First-principles data

| Crystal | Case | Method | Remark | Shortest bond from adsorbate Ir to surface Ir [angstrom] |
|---|---|---|---|---|
| Ir adatom on O/Ir(211) at a precoverage of 11.0 O per nm² | supercell area of 1.09 nm² | rev-vdW-DF2 | the layer rearranges into a higher form than its reference, and a lower one may exist; an adsorbed state may be short-lived; the search may have missed a lower arrangement of the layer | 2.58 |